As measured, Fe3Al (Fm-3m) has a saturation moment per atom of 1.3 μB. According to r²SCAN, hexagonal triiron aluminide [P63/mmc] has a magnetic moment of 1.83 Bohr magnetons per atom.
At the r²SCAN level, tetragonal cadmium tetrathiocyanatomercurate(II) [I-4] shows a pressure derivative of the band gap of -80.6 meV/GPa, a calculated band-gap deformation potential dE_g/d ln V of 0.61 eV, a calculated slope of the minimum direct gap vs. ln(V/V0) of 1.57 eV and an inverse volume compressibility of 7.6 GPa.